DFT results

When NaNbOBr4 (P1) is calculated with rev-vdW-DF2, the formation energy is -1.47 eV per atom.
When Ga(BH4)Cl2 (P21/m) is calculated with r²SCAN+D4, the formation energy is -0.44 eV per atom.
We ran DFT-PBE on hexagonal manganese monotelluride and found that its formation energy is -0.11 eV per atom. When it is measured, the formation enthalpy is -26.6 kcal/mol (298 K, calorimetry).
We ran DFT-r2SCAN on K3Sb7 (P63mc) and found that its formation energy is -0.33 eV per atom.